First-principles data

* NbWS2Te2, 2D sheet: HSE06 hybrid DFT (remark: doubtful: the cells may differ in a second way, such as a distortion that only some of them made, so their differences needn't come from the stated change) density of states within about 0.4 eV of the Fermi level 0.414 states/eV per atom
* Zr3Ir2RhAl3 in P31m, neutral Ir vacancy, 27-atom cell: GGA-PBEsol density of states within about 0.4 eV of the Fermi level 0.611 states/eV per atom
* MgAu8Al2 in C2/m, (110) slab, 7.7 Å thick: HSEsol (remark: doubtful: it includes the strain energy of another functional's geometry) surface energy 1.3 J/m2
* Hf2TiIrO8 in Cmm2, (010) slab, 10.1 Å thick: HISS density of states within about 0.2 eV of the Fermi level 0.141 states/eV per atom, spin polarisation near the Fermi level -100 %, largest spin moment on one atom 0.773 μB
* Sr2Bi2O5 in P2_1/c, neutral bismuth vacancy, relative to the pure elements, supercell of 36 atoms: r2SCAN+D3(BJ) (remark: doubtful: it includes the strain energy of another functional's geometry) defect formation energy 5.4 eV
* NiSbAs in Pmn2_1, (100) slab, 9.3 Å thick: SCAN+rVV10 density of states within about 0.2 eV of the Fermi level 0.432 states/eV per atom
* zirconium monotelluride in P-6m2, sodium replacing zirconium, substituted fraction x = 1/18: rev-vdW-DF2 density of states within about 0.4 eV of the Fermi level 0.469 states/eV per atom
* TaAsO5, (100) film, about 10 Å thick (on the ordered crystal's own axes): DFT-LDA ionization energy 8.0 eV